Calculated properties

According to HISS, interstitial H in amorphous In-Sn oxide (In:Sn = 9:1) (153-atom sample no. 4) (remark: a learned potential made the glass; not checked against measurements) has an energy below the CB edge at which the formation energies of the most stable +1 site and the most stable -1 site cross (hydride only for charge -1) of -1.00 eV and a depth of the thermodynamic transition level ε(+1/-1) below the CBM, using the most stable site for each charge of -0.89 eV.
At the PBEsol + harmonic transition-state theory on rescaled r²SCAN geometries and vibrations level, interstitial P (P_i) diffusion in MoN in Pnma (resting configuration: P substituting for N, displaced N atom pushed off its site, minimum-diffusivity direction [100]) (remark: not checked against measurements; the small cell strains the interstitial, raising its energy; the small cell strains the saddle, raising its energy; one saddle of the network is mostly a move of host atoms, with an assumed prefactor; a lower path may have been missed; most of the impurity would be trapped at vacancies, so a measured diffusivity would be lower; reaching this path from the most stable site may cost more) shows a base-10 logarithm of the diffusivity D (m²/s) at 100 °C of -63.7, a base-10 logarithm of the diffusivity D (m²/s) at 400 °C of -38.2, a base-10 logarithm of the diffusivity D (m²/s) at 800 °C of -26.3, an activation energy for diffusion from the Arrhenius slope at 400 °C of 4.25 eV and a log10 of the diffusion pre-exponential factor D0 (m²/s) at 400 °C of -6.4.
According to r²SCAN+rVV10, Ruddlesden-Popper Sr5Ti4O13 with 2 La and 2 Na substituting for Sr per 2 formula units (lowest-energy arrangement found, stress-free, space group P1, axes of the ideal Ruddlesden-Popper cell with a ≤ b) (remark: not checked against measurements; its symmetry isn't settled) has an a-axis lattice constant of 3.866 Å, a b-axis lattice constant of 3.869 Å, a length of lattice vector c of 35.998 Å, a unit-cell volume per formula unit (V/Z) of 269.19 Å^3, an avg. ∠M–X–M (X = anion linking MX₆ octahedra) of 167.7 degrees and a largest departure of a unit-cell angle from 90° of 0.1 degrees.
According to HSE06 (relaxed in HSE06), self-trapped holes (a peroxide at charge +2) in amorphous InGaZnO4 of low density (5.53 g/cm³) (remark: a learned potential made the glass; not checked against measurements, and a related check on crystals missed) has a SD of ε(+2/0) over sites at the valence band top of 0.23 eV, a SD of ε(+2/+1) over sites at the valence band top of 0.55 eV, a standard deviation over sites at the valence band maximum of the transition level ε(+2/0) relative to the VBM of 0.24 eV and a standard deviation over sites at the valence band maximum of the transition level ε(+2/+1) relative to the VBM of 0.54 eV.
According to r²SCAN on HSE06 geometries, the Ir interstitial in m-HfO2 (charge +2, spin 1/2, about Ci symmetry, nucleus: Hf with 7 O at 2.04 to 2.26 Å, 3.78 Å from the atom with the most spin, mean of 2 alike) has a ∫(ρ↑ − ρ↓) dV over the atom's Voronoi cell of -0.001 electrons.
According to r²SCAN-D4/SMD//B3LYP-D4, the aqueous cleavage of the Ga-O bond of Ga(OH)2(H2O)-OSi(OH)3 (a cluster model of a silicate of Ga) by H3PO4 (3 further explicit waters, etchant at 1 mol/L, a path on which the metal first binds the new group) (remark: this method missed its lab check; in ωB97M-V/SMD it lies below a neighboring minimum, so is no barrier from that side; includes the metal's uptake of water; the metal may hold too few waters; forms with a further bridge, which can be much lower, were left out) has a ΔG_TS1 referenced to the separate reactants (Ga–O bond making and H transfer, T = 25 °C) of -14.4 kJ mol⁻¹ and a relative Gibbs energy of the third transition state (hydrogen transfer, 25 °C, separated reactants = 0) of -48.9 kJ mol⁻¹.
According to a mean-field microkinetic model on r²SCAN+rVV10//rev-vdW-DF2 (worse than guessing on published processes), Ni(tmeda)Cl2/CH3CH2OH thermal ALD of Ni on Ni(111) (doses: 10 Pa for 2 s then 100 Pa for 10 s, with 5 s purges, tmeda: tetramethylethylenediamine) (remark: this model missed its lab check; the model has no sink for the precursor's carbon, so any that stays limits growth; the precursor may be bound too weakly, as this method favours another spin; no growth of Ni, with solid C favoured; that may be false, as this functional puts deposition too far uphill) has a net growth per cycle (GPC) of Ni at 100 °C of 0.00 atoms/nm².
At the rev-vdW-DF2 level, Si2H6 on Ni/Si-terminated NiSi(111) with 1.9 Me-amd nm⁻² preadsorbed (1.54 nm² cell, Me-amd: N,N'-dimethylacetamidinate) (remark: this method missed its lab check on clean surfaces; an adsorbed state may be short-lived; the search may have missed a lower arrangement of the layer; the clean surface's cell may differ in width; it binds differently on the clean surface) shows an adsorption energy relative to that on the clean surface (positive = destabilized) of -0.02 eV.
At the HSE06 ΔSCF on r²SCAN+rVV10 geometries level, a C atom (in C9H24HfN3; bonded to 3 H and N; one of 3 alike) of the adsorbed product of the step O-H* + Hf(NEtMe)4 → O-Hf(NEtMe)3* + HNEtMe on hydroxylated (0001) surface of hexagonal La2O3 with 10.0 OH groups per nm² (0.83 nm⁻² coverage) (remark: not checked against measurements; one of several forms of this termination; the surface is metastable, as it has a lower form; the product may have lower forms; a little less sure, as it converged slowly) shows a C 1s core-level shift (CLS) vs. C bonded to 3 H and N in gas-phase TEMAH, averaged over 4 such atoms of -1.43 eV.
At the r²SCAN+rVV10 level, the etch step (*O)2SiF2 + HF(g) + NH3(g) → (*O)SiF3 + *OH + NH3(g) (HF breaking the Si-O back bond, with NH3 as the proton's relay) on (0001) face of alpha-quartz SiO2 bearing 9.7 fluorine atoms per square nanometer (simulation box with 1.44 nm² in-plane area) shows a zero-point correction ΔE_ZPE to the energy of reaction from isolated reactants to isolated products of 0.09 eV.
According to r²SCAN on r²SCAN+rVV10 geometries, intact adsorbed RuCpEt(CO)2 on hydroxylated monoclinic ZrO2(-111) surface (4.5 bridging OH/nm²) (0.75 nm⁻² coverage) has a vacuum level (VL) shift due to the adsorbate, referenced to the adsorbate-free surface of -0.78 eV.
At the HSE06 + one-dimensional multiphonon theory level, an Al-on-Si substitution complexed with an O-on-N substitution in beta-Si3N4 in P63/m (nitrogen site having 3 silicon neighbours, mean distance 1.73 Å, excess of spin-up over spin-down worth 1 μB at charge -1 and 0 μB at charge -2) (remark: one charge is never the lowest (negative U); the pair isn't bound at some charges; such values missed their lab check badly, and real capture can be far faster) shows a direct MPE electron capture cross section at 300 K (initial charge -1) of 1e-18 cm², a direct MPE electron capture cross section at 150 K (initial charge -1) of 1.5e-19 cm², a direct MPE electron capture cross section at 450 K (initial charge -1) of 2.4e-18 cm², a nonradiative electron capture coefficient at 300 K, direct multiphonon emission, for a center initially in charge state -1 of 1.5e-11 cm³/s and an Ea of the electron capture cross section around 300 K, defect initially in charge state -1 of 0.06 eV.
At the GGA-PBEsol level, RhSi in P213 (B20 structure, relaxed shear on (001) along [110]) (remark: the same calculation in r2SCAN missed its lab check) shows a theoretical shear strength at the first true-stress peak of 16.1 GPa.
At the RPBE on r²SCAN+rVV10 geometries level, Nb adatom on a free-standing GaSe monolayer containing a single top-layer Se vacancy (remark: not checked against measurements; assumes that the spin changes freely; leaving the opening costs more) shows a barrier to cross the sheet from its most stable binding site of 3.52 eV.
At the r²SCAN+rVV10 level, a shorted metal-ferroelectric-metal structure of Pca2_1 Hf0.5Zr0.5O2(001) with Mo(110) as top and bottom electrodes (8 cation planes thick, ordered alloy, bcc Mo strained to fit the film, abrupt single-domain model, polarization counted from cubic fluorite, with Mo in place of all the outermost cations and 1 O added for each outermost cation at its top interface, polarized away from the top interface) (remark: not checked against measurements; sensitive to spin; the film became distorted at an interface) shows a through-thickness electric field in the film (positive along P, negative against it) of -7.3 MV/cm.
According to HISS, a substitutional Bi impurity complexed with a substitutional Se impurity in diamond cubic Si in Fd-3m (N↑ − N↓ equivalent to 0 μB at q = +1 and 1 μB at q = 0) (remark: it has rearranged away from the named sites; such values missed their lab check) has a vertical emission energy for radiative capture of an electron by the defect in charge state +1 of 0.08 eV, a vertical optical ionization energy, electron to the conduction band, initial charge state 0 of 0.17 eV, a vertical photoluminescence energy for hole capture at charge 0 of 1.24 eV and an E_abs for hole photoemission to the valence band from q = +1 (vertical) of 1.33 eV.